Si vacancy near the SiO2/4H-SiC(11-20) interface, 0.7 Å into 4H-SiC from interface 1, site bonded to 3 C + 1 O; HSE06 (remark: one site in one model; a metastable level; the defect moves or rebonds away from this site; includes a wider rearrangement of the stack; this method missed its lab check); thermodynamic transition level ε(+1/0) relative to the 4H-SiC valence band maximum 3.08 eV; (+1/0) level below E_C of 4H-SiC 0.06 eV; (+1/0) charge transition level above the a-SiO2 VBM 5.48 eV; CTL (+1/0) depth below the a-SiO2 CBM 1.99 eV
reaction Ru(CH2CHCH2)2(cod)* → Ru(cyclo[CCH2CH2CHCHCH2CH2CH])(CH2CHCH2)2* + H* on Ru(0001) precovered with 7.5 O per nm², 1.59 nm² cell, cod: 1,5-cyclooctadiene; optB88-vdW//rev-vdW-DF2 (remark: the same calculation in rev-vdW-DF2 missed its lab check on clean surfaces' barriers; the barrier may be too high, as the path starts above the reactants' lowest state); activation energy (E_a) relative to the adsorbed reactant state 1.47 eV; transition-state energy relative to that on the clean surface, both referenced to the gas phase 0.42 eV